DFT results

| Crystal | Symmetry | Case | Functional | Minimum optical phonon frequency ω_min at the Γ point (imaginary modes negative) [1/cm] |
|---|---|---|---|---|
| ZrRuSe | F-43m, No. 216 | - | PBEsol | 180.6 |
| Nb5Al | Cmmm, No. 65 | - | PET-OMat-S (machine-learned potential) | 107.5 |
| NbCoMo4 | Cmm2, No. 35 | +1.6% biaxial strain parallel to (001) | r²SCAN | -44.32 |
| ScInW2N6 | Pm, No. 6 | -1% biaxial strain parallel to (100) | SevenNet-0 (machine-learned potential) | 44.20 |